Computed values

PbSbTe₃ (R3m) by r²SCAN+rVV10 -> magnetic moment per atom 0.00 μB/atom
NpRu2Si2 (I4/mmm) by r²SCAN -> magnetic moment per atom 0.00 μB/atom
Ga₂Ba₄O₇ (P2₁/c) by HSE06 -> magnetic moment per atom 0.00 μB/atom
NaMg4Sn2 (P42/mnm) by r²SCAN -> magnetic moment per atom 0.00 μB/atom
Ag₂BaF₄ (Pnma) by r²SCAN -> magnetic moment per atom 0.00 μB/atom
Ag2SbTe (P-6m2) by r²SCAN+rVV10 -> magnetic moment per atom 0.00 μB/atom
AlMn₃Nb₂ (P6₃/mmc) by r²SCAN+rVV10 -> magnetic moment per atom 0.00 μB/atom
GaIn₃O₆ (Ia-3) by r²SCAN+rVV10 -> magnetic moment per atom 0.00 μB/atom
AgKO (I4/mmm) by HSE06 -> magnetic moment per atom 0.00 μB/atom
FeOBr (Pmmn) by r²SCAN+U -> magnetic moment per atom 0.00 μB/atom
TlZr₄C₂ (Cmcm) by r²SCAN -> magnetic moment per atom 0.00 μB/atom
xenotime-type ScAsO₄ by r²SCAN+rVV10 -> magnetic moment per atom 0.00 μB/atom